DFT results

Calculations on ordered WSi1.5Ge0.5 [Amm2] with GGA-PBEsol yield an electronic DOS in a window of about ±0.4 eV centered on the Fermi energy of 0.160 states/eV per atom.
Calculations on InAlO3 [R3c] with SevenNet-l3i5+D3(BJ) (machine-learned potential) yield a bulk modulus B0 of 174 GPa.
Calculations on TiSnO4(010) surface [Cmmm] (slab thickness = 13.3 Å) with GGA-PBE yield a calculated lowest direct bandgap of 1.926 eV.
With DFT-LDA, we obtain for a neutral S-on-Sb antisite (site 2 of 2) in a sheet of GeSb2S4 (28-atom cell) (remark: doubtful) a workfunction of 6.05 eV.